{"compound": "As-terminated In0.5Ga0.5As(001) capped with Al2O3", "system": "As dangling bond (backed by one As, one Ga and one In) with added F (charge -2; at the interface; nearest its centre are As at 1.4 Å, F at 1.4 Å and O at 2.7 Å) in a stack", "method": "PBEsol on HSE06 geometries", "remark": "atoms' shifts narrowly missed their lab check; one small model of the interface; the alloy is an ordered stand-in; the passivant doesn't stay bonded at the defect; the defect has rebonded away from its first site", "initial-state shift in the 3d binding energy of one arsenic atom caused by the defect centered 1.4 Å away [eV]": -1.01, "initial-state shift in the 1s binding energy of one oxygen atom caused by the defect centered 2.7 Å away [eV]": -1.05, "initial-state shift in the 2p binding energy of one aluminum atom caused by the defect centered 2.7 Å away [eV]": -1.12, "initial-state shift in the 3d binding energy of one indium atom caused by the defect centered 2.8 Å away [eV]": -0.48, "initial-state shift in the 1s binding energy of one oxygen atom caused by the defect centered 2.9 Å away [eV]": -0.42, "initial-state shift in the 2p binding energy of one aluminum atom caused by the defect centered 3.2 Å away [eV]": -0.51}